Calculated properties

When the etch step (*O)SiF3 + Cl(g) → *O• + SiClF3(g) (Cl• breaking the last Si-O back bond, from the Si side; once the site has reacted with 1 HF) on amorphous SiO<sub>2</sub> film surface carrying 4.1 fluorine atoms per nm² (at a site where one Si atom starts bonded to F at 1.56, F at 1.56, F at 1.57, O at 1.60 Å, 1.45 nm² cell) is calculated with ωB97M-V//r²SCAN+rVV10 with a CCSD(T) cluster correction (remark: not checked against measurements; one patch of a glass that a learned potential made; one site of one small amorphous model; the surface is metastable, as it has a lower form; without the halogen atom's spin-orbit coupling), the adsorption energy of the reactant in the initial state, negative when bound is -0.18 eV, the overall reaction energy, separated reactants to separated products is 1.61 eV and the E(adsorbed products) − E(separated reactants) is 1.32 eV. We ran r²SCAN on the point defect Re<sub>Y</sub> in yttrium aluminum garnet (Y<sub>3</sub>Al<sub>5</sub>O<sub>12</sub>) and found that its nearest-neighbour distance d<sub>NN</sub> of Re (neighbour: O), charge -2 is 2.08 Å and its off-center distance of the Re dopant, charge state -2 is 1.01 Å.